DFT results

compound; space group; theory; result
SrY4Ag5; #123; r²SCAN; "hyperbolic window width 0.00 eV; ⟨ε_2^inter⟩ (800–2500 nm) 28"
LiNb2OTe4Cl10; #1; r2SCAN+rVV10; "NN Nb–O separation 1.84 Å; NN Nb–Cl separation 2.32 Å; NN Li–Cl separation 2.36 Å; nearest-neighbour spacing d(Te–Te) 2.72 Å"